Computed values

Q: What does DD-RSH-CAM give for a substitutional Be impurity at the Al site in AlN?
A: The Be–N nearest-neighbour bond length for charge +1 is 1.66 Å and the Be dopant offset from the lattice site at q = +1 is 0.53 Å.

Q: What does r2SCAN meta-GGA give for Be on Al's site in Al7BN8 (Cm) (an ordered alloy, on the 4b site with 4 N neighbours at a mean 1.90 Å)?
A: The Be–N nearest-neighbour bond length for charge +2 is 1.63 Å, the Be dopant offset from the lattice site at q = +2 is 0.24 Å, the Be–N nearest-neighbour bond length for charge +1 is 1.68 Å and the Be dopant offset from the lattice site at q = +1 is 0.13 Å.